DFT results

Compound  Space group  System  Theory  net spin moment [μB per atom]
Co2Ta  #227  under 12 GPa pressure  DFT (r2SCAN)  1.01
InPd4Co  #65  same cell size and shape as AuPd4In  DFT-PBEsol  0.39
Ho2CN2O2  #164  under 5 GPa pressure  CAM-B3LYP  1.14
La2HoO4Cl  #123  -  DFT (r2SCAN)  0.50
Au2Ti  #139  applied [100]–[001] shear of +3.6%  DFT-PBEsol  0.09
Fe5GaPb2  I4/mmm  -  PBEsol+SOC  1.48
Ni2Pt3Fe2  #8  -  rMS-RPBEl  1.19
Cu2MnGeS4  I-42m  -  DFT-PBEsol  0.61